DFT (PBEsol) predicts that MnPdGa2 [P4/mmm] has a formation energy from the elements of -0.4 eV/atom.

DFT (PBEsol) predicts that Ru substituting for Ge (next to 3 Co and 6 Ti) in TiCoGe [P31m] (1 in 9) (remark: doubtful: it relaxed to a cell whose proportions differ from the given one's by over 8%) has an energy of substitution of 2.1 eV.

hybrid DFT (HSE06) gives a neutral tellurium vacancy defect (VTe) (site 3 of 3) in monoclinic Cd$_{3}$SeTe$_{2}$ [P2] (24-atom simulation cell, with respect to the elemental phases) a formation energy E$_{f}$ of 2.7 eV.

DFT (PBEsol) gives a slab cut parallel to the (100) plane of PdCu$_{3}$ (slab thickness of about 7 Å) a cell parameter a of 3.691 Å, a b lattice parameter of 7.168 Å, a mean nearest-neighbour distance of 2.524 Å and a thickness d from the bottommost to the topmost atom of 5.574 Å.

DFT (r2SCAN) gives substitutional germanium on the phosphorus site (GeP) in monoclinic NaInP [C2/m] (substituted fraction x = 1/12) an energy of substitution of 1.3 eV.

DFT (r2SCAN) predicts that trigonal Fe$_{2}$Co$_{3}$Pd [P3m1] (remark: doubtful: it includes the strain energy of another functional's geometry) has a formation energy from the elements of 0.1 eV/atom.

MACE-MPA-0 (machine-learned potential) predicts that a (110) slab of orthorhombic ordered Si$_{0.5}$Sn$_{0.5}$ [Pnnm] (9.8 Å thick hydrogen-passivated film) has a surface energy referenced to the bulk and molecular H$_{2}$ of 0.315 J/m^2.

DFT (PBEsol) predicts that a neutral F interstitial in Rb4MoS4 [P-43m] (36-atom cell) has a computed width of the largest electronic gap close to E$_{F}$ of 1.779 eV and a computed highest occupied to lowest unoccupied eigenvalue gap of 0.000 eV.

DFT (r2SCAN) gives trigonal Y$_{9}$Al$_{3}$N$_{2}$ [P-3m1] a cell parameter a of 6.768 Å and a c-axis length of 8.307 Å.

DFT (PBEsol) predicts that YRhCd4 [F-43m] has a volume of 20 Å³ per atom.

MS-B86bl predicts that substitutional indium on the magnesium site (InMg) (13-fold site) in rhombohedral Mg$_{4}$Pd$_{5}$Bi$_{4}$ [R3m] (doped with 25% indium) has a density of states N(E) averaged over approximately E$_{F}$ ± 0.4 eV of 0.331 states/eV per atom.

DFT (PBEsol) predicts that a (110) slab of monoclinic Sc$_{6}$S$_{5}$ [C2/m] (film thickness 15.5 Å) has a density of states N(E) averaged over approximately E$_{F}$ ± 0.2 eV of 0.624 states/eV per atom.